Computed values

DFT (PBEsol) gives the band of the Si-O stretch of OH bonded to Hf and Si (one mode per cell) at the reacting site after the step O-HfBr3* + H2S → O-HfBr2(SH)* + HBr (earlier: HfBr4 binds at O-H and loses Br as HBr) on alpha-cristobalite SiO2 (101) surface carrying 4.9 × 10¹⁴ single silanols/cm² (cell covering 1.6 square nanometres) (remark: not checked against measurements; the product may have lower forms; rough, from few k-points) an integrated IR absorption intensity per cell, summed over both in-plane polarisations of 260 km/mol.